BEEF-vdW predicts that HfAgCu [No. 107] (remark: without LO-TO splitting) has a highest optical phonon frequency at Γ of 168 cm-1. PBEsol predicts that HfMnAuRh [F-43m] (on the lattice of HfMnRuRh) has a DOS near E_F (about ±0.2 eV) of 0.751 states/eV per atom, a mean magnitude of the group velocity on the Fermi surface of 4.997 10⁵ m/s, a degree of spin polarisation around E_F of -22.71 % and a maximum spin magnetic moment on a single atom of 3.673 Bohr magnetons. PBEsol gives AlScIn2N4 [No. 139] (under 8 GPa pressure) an atomic volume of 11 Å3/atom. mBEEF gives Mg3Ti4Al [No. 123] a DOS near E_F (about ±0.2 eV) of 0.742 states/eV per atom. mBEEF gives Ti3Pt2PdGa2Al [No. 38] (remark: doubtful: the average over energy may be far from the value at the Fermi level itself, and can even change the other way) a DOS near E_F (about ±0.2 eV) of 0.557 states/eV per atom. PBEsol predicts that Ti2Cr [No. 63] (under 2 GPa pressure) has a lowest q = 0 optical phonon frequency ν_opt (minus sign if imaginary) of 113.8 cm-1. PBEsol gives RhAsSe [P213] (+1.5% biaxial strain in the (111) plane) a lowest q = 0 optical phonon frequency ν_opt (minus sign if imaginary) of 120.9 cm-1, a relative permittivity ε_r (electronic contribution, averaged over directions) of 21.74 and a static refractive index n(0) averaged over directions of 4.663. BLYP predicts that ZnCd3Al4As4O4 [No. 1] has a m_e* of 0.11 mₑ. r2SCAN+D3(BJ) gives delta-GaSe [P63mc] (-2% uniaxial strain along [1-100]) an elastic strain energy of 3.009 meV/atom and a uniaxial normal stress (compression negative) of -1.969 GPa. DD-RSH-CAM gives rhombohedral LaGaO3 [R-3c] (-2% uniaxial strain along [0001]) a calculated smallest direct gap of 6.618 eV. Experimentally, unstrained LaGaO3 (orthorhombic perovskite, Pnma) has a band gap of 4.4 eV. PBEsol gives RbIF6 [R-3] a relative permittivity ε_r (electronic contribution, averaged over directions) of 2.351, a static refractive index n(0) averaged over directions of 1.533, a n_e − n_o of 0.027 and a lowest q = 0 optical phonon frequency ν_opt (minus sign if imaginary) of 27.22 cm-1. r2SCAN+rVV10 predicts that InAl4N5 [No. 166] has a m_e* of 0.54 mₑ. PBEsol predicts that B4AlN2As3 [R3m] has an E_form of -0.2 eV/atom. PBEsol gives Pt5AlSi [No. 123] an E_form of -0.7 eV/atom. PBEsol gives Ba2TiMn3As4O2 [No. 69] (remark: not the ground state) a magnetic moment per atom of 0.7 Bohr magnetons per atom. r2SCAN predicts that CuSi2P3 [No. 44] (remark: without LO-TO splitting) has a highest optical phonon frequency at Γ of 529 cm-1. LDA predicts that dilead trioxide [No. 14] (under 16 GPa pressure) has a calculated energy band gap of 0.9 eV. PET-OMat-S (machine-learned potential) gives Ba2CaMgZn2Se6 [No. 12] an incompressibility of 31 GPa. r2SCAN predicts that Mg3Sc3Pt2 [No. 189] (remark: doubtful) has a DOS near E_F (about ±0.2 eV) of 0.672 states/eV per atom. GLLB-SC gives aluminium antimonide (ε_biax = +1.5% in the (110) plane) a calculated energy band gap of 1.9 eV. In the lab, unstrained AlSb (F-43m) shows a band gap of 1.63 eV (300 K, bulk). mTASK gives In4GaP5 [No. 82] a direction-averaged hole mass m_h (harmonic mean) of 0.216 mₑ. r2SCAN gives ZnGa3Al4 [No. 44] a DOS near E_F (about ±0.2 eV) of 0.336 states/eV per atom. HSE06 predicts that InGa4PAs4 [No. 8] has an E_form of -0.4 eV/atom. r2SCAN gives Zr2Fe2Al [No. 71] ([100] axis strained by +3%, remaining dimensions unchanged) (remark: without LO-TO splitting) a highest optical phonon frequency at Γ of 311 cm-1. rVV10 predicts that Pb3S2Se [No. 71] has a calculated smallest direct gap of 0.386 eV. r2SCAN gives K2TiTeO6 [No. 225] (remark: without LO-TO splitting) a highest optical phonon frequency at Γ of 825 cm-1. r2SCAN50 gives Sn2PtS4Se2 [No. 12] (ε_biax = +0.5% in the (100) plane) a calculated energy band gap of 3.1 eV. MS2 gives HfTiTaPd [No. 99] a DOS near E_F (about ±0.2 eV) of 0.856 states/eV per atom and a mean magnitude of the group velocity on the Fermi surface of 4.032 10⁵ m/s. WC predicts that MgHg2MnTe4 [No. 115] (remark: not the ground state) has a DOS near E_F (about ±0.2 eV) of 0.035 states/eV per atom, a degree of spin polarisation around E_F of 79.17 % and a maximum spin magnetic moment on a single atom of 4.088 Bohr magnetons. PET-OMAD-S (machine-learned potential) predicts that stannite Cu2HgGeS4 (ε_biax = +0.5% in the (110) plane) (remark: without LO-TO splitting) has a highest optical phonon frequency at Γ of 360 cm-1. LDA predicts that AgSbS [No. 12] (under 6 GPa pressure) (remark: without LO-TO splitting) has a highest optical phonon frequency at Γ of 275 cm-1. r2SCAN predicts that FeRh3AlGa [No. 139] has a density of 9.559 g/cm3, a mean nearest-neighbour (NN) spacing of 2.580 angstrom, a lattice constant a of 4.226 angstrom, a length of lattice vector c of 17.95 angstrom, a mean Al–neighbor distance (8 nearest neighbors) of 2.584 angstrom and a mean Ga–neighbor distance (8 nearest neighbors) of 2.584 angstrom.